{"compound": "SnNpLi2Se4", "space_group": "P2/m", "system": "tin-119 Mössbauer spectra", "method": "DFT (r2SCAN)", "Sn isomer shift relative to CaSnO3 or SnO2 [mm/s]": 3.79, "Mössbauer quadrupole splitting of tin [mm/s]": -0.15, "main component V_zz of the EFG tensor at Sn [×10²¹ V/m²]": 1.77, "quadrupole asymmetry parameter for tin": 0.44}
{"compound": "CaIr4Ge2", "space_group": "P42/mnm", "method": "DFT (r2SCAN)", "compression modulus [GPa]": 198}